At the DFT-r2SCAN level, Pt2LaAs2 (space group I4/mmm, No. 139) shows a La 5d orbital occupancy per atom of 2.1, a mean energy of the filled lanthanum 5d states measured from the Fermi level of -3.02 eV, a La 4f orbital occupancy per atom of 0.2, a mean energy of the filled lanthanum 4f states measured from the Fermi level of -1.85 eV, a Pt 5d orbital occupancy per atom of 8.8 and a mean energy of the filled platinum 5d states measured from the Fermi level of -3.85 eV.

According to GW (G0W0 from r2SCAN), AgCaPO4 (space group Cmcm, No. 63) has a computed direct gap E_g^dir of 5.61 eV, a QP renormalization factor Z_VBM of 0.79, a renormalisation factor Z at the conduction-band minimum of 0.85, a computed energy gap including spin-orbit interaction of 4.52 eV and a computed lowest direct bandgap including spin-orbit interaction of 5.47 eV.